First-principles data

crystal; symmetry; measured; theory; remark; computed min. direct gap [eV]
wurtzite indium antimonide; #186; InSb (zincblende, F-43m): band gap 0.17 eV (300 K); HSE06; doubtful: the gap is so narrow that the bands may be crossed or inverted; 0.110
ZrSiO4; P63mc; -; evGW0@r2SCAN; -; 7.333